Computed values

* Cd3ZnS2Se2 (space group No. 38): HSE06 hybrid DFT calculated minimum direct band gap 1.214 eV
* Cs2AlGaC4O12 (space group P-1): DFT-LDA (remark: doubtful: it includes the strain energy of another functional's geometry) mixing enthalpy with respect to R-3 CsAlC2O6 and R-3 CsGaC2O6 1.277 meV atom⁻¹
* SrMg2As2(11-20) surface (space group No. 164), 4.4 Å film: vdW-DF-cx E_vac − E_VBM 4.11 eV
* Ru5Pt4 (space group No. 139), gold-on-platinum substitution (Au_Pt), 1 in 12: r2SCAN+rVV10 mean density of states in a window of roughly ±0.4 eV centred on EF 0.940 states/eV per atom